At the transition-state theory on rev-vdW-DF2//r2SCAN+rVV10 level, the reaction Ru(chd)(CO)3 → C9H7O3Ru* + H* (by C-H scission; Ru(chd)(CO)3 = tricarbonyl(1,3-cyclohexadiene)ruthenium) at a full inhibitor layer of butanethiol (bound by BuSH → C4H9S* + ½ H2; 5.7 per nm²) on clean Ru(0001) surface (cell footprint 1.57 nm², gas pressure set to 10 Pa) (remark: not checked against measurements; from a constrained structure, not a true saddle; with estimated vibrations) shows a common logarithm of the forward reaction rate coefficient (per second, from the adsorbed state) at 250 °C of -46.6.